First-principles data

- Sn(OH)2 in Fdd2, wavelength: 1064: at 1064 nm, r2SCAN carried to HSE06's gap by Miller's rule phase-matched effective d at 1064 nm in the best direction 0.00 pm/V, phase-matched d²/n³ at 1064 nm 0.00 pm²/V², powder's d at 1064 nm 5.73 pm/V, largest d for like polarisations at 1064 nm 10.75 pm/V
- CaAlSiN3 in Cm, wavelength: 1064: at 1064 nm, r2SCAN carried to HSE06's gap by Miller's rule phase-matched effective d at 1064 nm in the best direction 0.00 pm/V, phase-matched d²/n³ at 1064 nm 0.00 pm²/V², powder's d at 1064 nm 1.26 pm/V, largest d for like polarisations at 1064 nm 2.44 pm/V
- tetragonal GaAsO4 in I-4, #82, wavelength: 1064: at 1064 nm, r2SCAN carried to HSE06's gap by Miller's rule phase-matched effective d at 1064 nm in the best direction 0.00 pm/V, phase-matched d²/n³ at 1064 nm 0.00 pm²/V², powder's d at 1064 nm 1.20 pm/V, largest d for like polarisations at 1064 nm 1.64 pm/V
- tetragonal Li2KPS4 in I-42m, #121, wavelength: 1064: at 1064 nm, r2SCAN carried to HSE06's gap by Miller's rule phase-matched effective d at 1064 nm in the best direction 0.00 pm/V, phase-matched d²/n³ at 1064 nm 0.00 pm²/V², powder's d at 1064 nm 5.50 pm/V, largest d for like polarisations at 1064 nm 7.52 pm/V
- hexagonal CsHgCO3F in P-6, #174, wavelength: 1064: at 1064 nm, r2SCAN carried to HSE06's gap by Miller's rule phase-matched effective d at 1064 nm in the best direction 5.93 pm/V, phase-matched d²/n³ at 1064 nm 6.992 pm²/V², powder's d at 1064 nm 4.95 pm/V, largest d for like polarisations at 1064 nm 7.18 pm/V
- monoclinic V3TlO8 in Pc, #7, wavelength: 1064: at 1064 nm, r2SCAN carried to HSE06's gap by Miller's rule phase-matched effective d at 1064 nm in the best direction 6.71 pm/V, phase-matched d²/n³ at 1064 nm 5.67 pm²/V², powder's d at 1064 nm 8.14 pm/V, largest d for like polarisations at 1064 nm 10.73 pm/V
- TlBrO3 in R3m, wavelength: 1064: at 1064 nm, r2SCAN carried to HSE06's gap by Miller's rule phase-matched effective d at 1064 nm in the best direction 0.60 pm/V, phase-matched d²/n³ at 1064 nm 0.053 pm²/V², powder's d at 1064 nm 0.85 pm/V, largest d for like polarisations at 1064 nm 1.89 pm/V
- tetragonal TiZrPb2O6 in I4mm, #107, wavelength: 1064: at 1064 nm, r2SCAN carried to HSE06's gap by Miller's rule phase-matched effective d at 1064 nm in the best direction 0.00 pm/V, phase-matched d²/n³ at 1064 nm 0.00 pm²/V², powder's d at 1064 nm 9.97 pm/V, largest d for like polarisations at 1064 nm 11.79 pm/V